DFT results

r2SCAN+rVV10 gives Mg2CdTe3 (Imm2) a density of 4.46 g/cm³, an energy above competing phases of 2 meV/atom and a cohesive energy of 2.93 eV/atom.

r²SCAN gives hexagonal MoN6V5 (P-62m, hexagonal) a shear modulus of 281 GPa and a Young's modulus of 668 GPa.

r²SCAN predicts that monoclinic O2SnZn (C2/m, monoclinic) has a net moment of 0.00 μB/atom.

r²SCAN gives cubic Al3Zn (Pm-3m, cubic) (spin-orbit: if heavy) a logarithmic mean energy of the phonons that couple of 21.5 meV, a London penetration depth without defects in r2SCAN, with any correction for spin-orbit coupling of 20 nm, a coherence length without defects in r2SCAN, with any correction for spin-orbit coupling of 1210 nm, a spread of the superconducting gap over the Fermi surface in r2SCAN, with any correction for spin-orbit coupling of 29 % and a product of λ and the phonons' mean square energy in r2SCAN, with any correction for spin-orbit coupling of 327 meV².

r2SCAN's bands fitted to HSE06's (with spin-orbit coupling) predicts that cubic CdGa12K4P4Sb6 (I-43m, cubic) (temperature: 900, bands: hse06, carriers: electrons, doping: 19) has a band gap of the bands used, in HSE06 with spin-orbit coupling of 1.06 eV.

r²SCAN gives Sc3Zr4Tc16Al (P3m1) (spin-orbit: if heavy) a logarithmic mean energy of the phonons that couple in r2SCAN, with any correction for spin-orbit coupling of 15.4 meV, a London penetration depth without defects in r2SCAN, with any correction for spin-orbit coupling of 89 nm, a coherence length without defects in r2SCAN, with any correction for spin-orbit coupling of 10 nm, a spread of the superconducting gap over the Fermi surface in r2SCAN, with any correction for spin-orbit coupling of 24 % and a product of λ and the phonons' mean square energy in r2SCAN, with any correction for spin-orbit coupling of 380 meV².

r²SCAN predicts that orthorhombic O4TaTi (Pmn2_1, orthorhombic) has an energy of formation of -3.11 eV/atom.

r²SCAN predicts that cubic AlAs3O12TiTl2 (P2_13, cubic) (temperature: 300) has a lattice thermal conductivity in its best direction at 300 K by the Boltzmann equation in r2SCAN of 1.18 W/(m K), a mean lattice thermal conductivity with one isotope of each element at 300 K by the Boltzmann equation in r2SCAN of 1.18 W/(m K), a share of the heat-carrying phonons' scattering that is by four-phonon collisions at 300 K by the Boltzmann equation in r2SCAN of 20.7 %, a free path beyond which half of the heat is carried at 300 K by the Boltzmann equation in r2SCAN of 0.9 nm, a lattice thermal conductivity along a at 300 K by the Boltzmann equation in r2SCAN of 1.18 W/(m K) and a lattice thermal conductivity along b at 300 K by the Boltzmann equation in r2SCAN of 1.18 W/(m K).